Computed values

Si-doped tetragonal ZrO2 (P42/nmc) with 6.25% of the cation sites substituted, clamped to the polar phase's (001) plane at +2% biaxial strain, in its own lowest orientation, one quasi-random Zr30Si2O64 cell / r2SCAN+rVV10 (remark: this method missed its lab check; the tetragonal cell is distorted, and is tetragonal only on average) / mean static permittivity (at fixed strain) 26.4 / static permittivity normal to the film (at fixed strain, with its fourfold axis in the film's plane) 30.5 / lowest principal static permittivity (at fixed strain) 19.0 / middle principal static permittivity (at fixed strain) 27.5 / highest principal static permittivity (at fixed strain) 32.6
polar orthorhombic (Pca21) HfO2 with Al on 12.5% of the cation sites, Ti on 6.25% of the cation sites and compensating vacancies on 3.12% of the O sites, stress-free, one quasi-random Hf26Al4Ti2O62 cell / r2SCAN+rVV10 (remark: the polar phase is strongly distorted) / mean static permittivity (at fixed strain) 26.8 / static permittivity along the long axis a (at fixed strain) 19.3 / static permittivity along b (at fixed strain) 25.7 / static permittivity along the polar axis c (at fixed strain) 35.3
anatase TiO2 with 2 Dy for Ti and 1 O vacancy in 8 formula units, lowest arrangement found, stress-free, space group P1, the ideal anatase cell's axes a ≤ b, single domain at 0 K and fixed strain / PBEsol (remark: the same calculation in r2SCAN+rVV10 missed its lab check; the anatase cell is probably only metastable; the anatase cell is partly reconstructed) / mean static permittivity 21.7 / static permittivity along a 18.5 / static permittivity along b 25.0 / static permittivity along c 21.6
tetragonal (P42/nmc) ZrO2 with Y on 6.25% of the cation sites and Nb on 6.25% of the cation sites, clamped to the polar phase's (001) plane at -2% biaxial strain, in its own lowest orientation, one quasi-random Zr28Y2Nb2O64 cell / r2SCAN+rVV10 (remark: this method missed its lab check) / mean static permittivity (at fixed strain) 39.5 / static permittivity normal to the film (at fixed strain, with its fourfold axis along the film's normal) 20.6 / lowest principal static permittivity (at fixed strain) 20.6 / middle principal static permittivity (at fixed strain) 48.1 / highest principal static permittivity (at fixed strain) 49.7
ZrO2 in the tetragonal P42/nmc structure with Ba replacing 6.25% of the cations, charge-balanced by vacancies on 3.12% of the O sites, clamped to the polar phase's (001) plane at -2% biaxial strain, in its own lowest orientation, one quasi-random Zr30Ba2O62 cell / PBEsol (remark: the same calculation in r2SCAN+rVV10 missed its lab check; the tetragonal cell is distorted, and is tetragonal only on average) / mean static permittivity (at fixed strain) 38.2 / static permittivity normal to the film (at fixed strain, with its fourfold axis along the film's normal) 27.3 / lowest principal static permittivity (at fixed strain) 26.9 / middle principal static permittivity (at fixed strain) 41.0 / highest principal static permittivity (at fixed strain) 46.7
P21/c Hf0.5Zr0.5O2 with 12.5% of the cations replaced by Sc, charge-balanced by O vacancies at 3.12% site concentration, clamped to the polar phase's (111) plane at +2% biaxial strain, in its own lowest orientation, one quasi-random Hf14Zr14Sc4O62 cell / r2SCAN+rVV10 (remark: not checked against measurements) / mean static permittivity (at fixed strain) 19.3 / static permittivity normal to the film (at fixed strain, with its long axis at about 55° to the film's normal, its twofold axis at about 55° to the film's normal and the normal within its obtuse angle) 20.3 / mean optical permittivity 4.77 / lowest principal static permittivity (at fixed strain) 16.9 / middle principal static permittivity (at fixed strain) 20.4 / highest principal static permittivity (at fixed strain) 20.5
polar orthorhombic (Pca21) Hf0.5Zr0.5O2, (101) film at +2% biaxial strain, one quasi-random Hf16Zr16O64 cell / r2SCAN+rVV10 (remark: not checked against measurements) / mean static permittivity (at fixed strain) 25.3 / static permittivity normal to the film (at fixed strain) 22.9 / mean optical permittivity 4.90 / static permittivity along the long axis a (at fixed strain) 20.9 / static permittivity along b (at fixed strain) 28.6 / static permittivity along the polar axis c (at fixed strain) 26.5
Pca2₁ Hf0.5Zr0.5O2 with 6.25% La on cation sites, compensated by vacancies on 1.56% of O sites, (111) film at +2% biaxial strain, one quasi-random Hf15Zr15La2O63 cell / PBEsol (remark: not checked against measurements) / mean static permittivity (at fixed strain) 29.2 / static permittivity normal to the film (at fixed strain) 27.6 / mean optical permittivity 5.27 / static permittivity along the long axis a (at fixed strain) 23.8 / static permittivity along b (at fixed strain) 30.4 / static permittivity along the polar axis c (at fixed strain) 33.5
HfO2 in the tetragonal P42/nmc structure with Y replacing 6.25% of the cations, charge-balanced by vacancies on 1.56% of the O sites, clamped to the polar phase's (001) plane at 0% biaxial strain, in its own lowest orientation, one quasi-random Hf30Y2O63 cell / r2SCAN+rVV10 (remark: this method missed its lab check; the tetragonal cell is distorted, and is tetragonal only on average; linear only in small fields) / mean static permittivity (at fixed strain) 41.2 / static permittivity normal to the film (at fixed strain, with its fourfold axis in the film's plane) 48.0 / lowest principal static permittivity (at fixed strain) 21.0 / middle principal static permittivity (at fixed strain) 34.9 / highest principal static permittivity (at fixed strain) 67.6
Ruddlesden-Popper Sr3Ti2O7 supercell (2 f.u.) containing 1 La on the Sr sublattice and 1 Al on the Ti sublattice, lowest arrangement found, stress-free, space group Pm, the ideal Ruddlesden-Popper cell's axes a ≤ b, single domain at 0 K and fixed strain / PBEsol (remark: the same calculation in r2SCAN+rVV10 missed its lab check; functionals disagree on whether it's polar; the cell is polar, so this may be a frozen ferroelectric's response) / mean static permittivity 60.3 / static permittivity along a 74.8 / static permittivity along b 74.8 / static permittivity along c 31.4
P21/c HfO2 with 3.12% of the cations replaced by Ba, charge-balanced by O vacancies at 1.56% site concentration, clamped to the polar phase's (111) plane at -2% biaxial strain, in its own lowest orientation, one quasi-random Hf31BaO63 cell / PBEsol (remark: not checked against measurements; the monoclinic phase is strongly distorted) / mean static permittivity (at fixed strain) 25.6 / static permittivity normal to the film (at fixed strain, with its long axis at about 55° to the film's normal, its twofold axis at about 55° to the film's normal and the normal within its acute angle) 30.9 / mean optical permittivity 4.93 / lowest principal static permittivity (at fixed strain) 20.1 / middle principal static permittivity (at fixed strain) 23.3 / highest principal static permittivity (at fixed strain) 33.3
Hf0.5Zr0.5O2 in the polar orthorhombic Pca2_1 structure with Mo replacing 12.5% of the cations and 6.25% of the cation sites left empty for charge compensation, stress-free, one quasi-random Zr14Hf12Mo4O64 cell / LDA / mean static permittivity (at fixed strain) 26.4 / static permittivity along the long axis a (at fixed strain) 23.3 / static permittivity along b (at fixed strain) 26.8 / static permittivity along the polar axis c (at fixed strain) 29.1
P21/c Hf0.5Zr0.5O2 with 3.12% of the cations replaced by Pb, charge-balanced by O vacancies at 1.56% site concentration, stress-free, one quasi-random Zr16Hf15PbO63 cell / r2SCAN+rVV10 / mean static permittivity (at fixed strain) 19.2 / lowest principal static permittivity (at fixed strain) 15.9 / middle principal static permittivity (at fixed strain) 20.3 / highest principal static permittivity (at fixed strain) 21.3
monoclinic (P21/c) Hf0.5Zr0.5O2 with Ga on 6.25% of cation sites and F on 3.12% of anion sites, stress-free, one quasi-random Hf15Zr15Ga2O62F2 cell / r2SCAN / mean static permittivity (at fixed strain) 18.4 / lowest principal static permittivity (at fixed strain) 15.4 / middle principal static permittivity (at fixed strain) 19.5 / highest principal static permittivity (at fixed strain) 20.4
P21/c ZrO2 with 6.25% of the cations replaced by Y, charge-balanced by O vacancies at 1.56% site concentration, clamped to the polar phase's (001) plane at 0% biaxial strain, in its own lowest orientation, one quasi-random Zr30Y2O63 cell / LDA (remark: not checked against measurements) / mean static permittivity (at fixed strain) 18.9 / static permittivity normal to the film (at fixed strain, with its long axis along the film's normal and its twofold axis in the film's plane) 16.1 / mean optical permittivity 5.21 / lowest principal static permittivity (at fixed strain) 15.9 / middle principal static permittivity (at fixed strain) 19.9 / highest principal static permittivity (at fixed strain) 21.0
Pca2₁ ZrO2 with 3.12% Ba on cation sites, compensated by vacancies on 1.56% of O sites, stress-free, one quasi-random Zr31BaO63 cell / HSE06 / mean static permittivity (at fixed strain) 25.3 / static permittivity along the long axis a (at fixed strain) 21.7 / static permittivity along b (at fixed strain) 26.5 / static permittivity along the polar axis c (at fixed strain) 27.6
Ga/Ta co-substituted Pca2₁ ZrO2 (Ga on 12.5% of cation sites, Ta on 12.5% of cation sites), stress-free, one quasi-random Zr24Ga4Ta4O64 cell / PBEsol (remark: linear only in small fields) / mean static permittivity (at fixed strain) 30.2 / static permittivity along the long axis a (at fixed strain) 21.8 / static permittivity along b (at fixed strain) 32.9 / static permittivity along the polar axis c (at fixed strain) 36.0
P42/nmc-phase HfO2 with 3.12% O-site vacancies left uncompensated, clamped to the polar phase's (111) plane at 0% biaxial strain, in its own lowest orientation, Hf32O62 cell / r2SCAN (remark: the same calculation in r2SCAN+rVV10 missed its lab check; the tetragonal cell is distorted, and is tetragonal only on average; functionals disagree widely) / mean static permittivity (at fixed strain) 35.8 / static permittivity normal to the film (at fixed strain, with its fourfold axis at about 55° to the film's normal) 31.5 / lowest principal static permittivity (at fixed strain) 19.0 / middle principal static permittivity (at fixed strain) 38.6 / highest principal static permittivity (at fixed strain) 49.9
P21/c monoclinic phase of Hf0.5Zr0.5O2 with Lu dopants on 3.12% of cation sites and Ta co-dopants on 3.12%, stress-free, one quasi-random Hf15Zr15LuTaO64 cell / PBEsol / mean static permittivity (at fixed strain) 19.6 / lowest principal static permittivity (at fixed strain) 16.0 / middle principal static permittivity (at fixed strain) 20.3 / highest principal static permittivity (at fixed strain) 22.4
(B, Ta) co-doped rutile TiO2 with 1 B and 1 Ta on Ti sites in 8 formula units, lowest arrangement found, stress-free, space group P1, the ideal rutile cell's axes a ≤ b, single domain at 0 K and fixed strain / LDA (remark: the same calculation in r2SCAN+rVV10 missed its lab check; the cell is polar, so this may be a frozen ferroelectric's response; undoped rutile TiO2 comes out much too soft) / mean static permittivity 93.9 / static permittivity along a 97.4 / static permittivity along b 118 / static permittivity along c 66.5
polar o-phase Hf0.5Zr0.5O2 (Pca2_1) doped with La on 6.25% of cation sites, with 1.56% of the O sites vacant for charge compensation and a further 1.56% vacant uncompensated, stress-free, one quasi-random Hf15Zr15La2O62 cell / r2SCAN+rVV10 (remark: not checked against measurements; the gap is narrow, which makes responses unsure) / mean static permittivity (at fixed strain) 24.3 / mean optical permittivity 5.37 / static permittivity along the long axis a (at fixed strain) 21.1 / static permittivity along b (at fixed strain) 25.6 / static permittivity along the polar axis c (at fixed strain) 26.3
monoclinic (P21/c) ZrO2 with Gd on 12.5% of the cation sites, Ce on 6.25% of the cation sites and compensating vacancies on 3.12% of the O sites, stress-free, one quasi-random Zr26Gd4Ce2O62 cell / LDA / mean static permittivity (at fixed strain) 20.3 / lowest principal static permittivity (at fixed strain) 18.3 / middle principal static permittivity (at fixed strain) 20.0 / highest principal static permittivity (at fixed strain) 22.5
8-formula-unit BaTiO3 perovskite supercell with 5 Ca substituted for Ba, one quasi-random cell, stress-free, space group Pmm2, pseudocubic axes a ≤ b ≤ c, single domain at 0 K and fixed strain / r2SCAN+rVV10 with PBEsol's Born charges and ε∞ (remark: this method missed its lab check; the perovskite cell's tilts and polarity may come from its cation order; the cell is polar, so this may be a frozen ferroelectric's response) / mean static permittivity 106 / static permittivity along a 157 / static permittivity along b 131 / static permittivity along c 29.2
anatase TiO2 supercell of 8 formula units with 1 V substituting for Ti and 1 N for O, lowest arrangement found, stress-free, space group Cm, the ideal anatase cell's axes a ≤ b, single domain at 0 K and fixed strain / r2SCAN+rVV10 with PBEsol's Born charges and ε∞ (remark: this method missed its lab check) / mean static permittivity 45.0 / static permittivity along a 52.3 / static permittivity along b 53.8 / static permittivity along c 28.9